Simulation summary

zinc blende SiSn(110) surface, film thickness: 10.6 Å, termination: H / PBEsol / E_surf with the bulk solid and H2 molecules as reference states: 0.317 J/m^2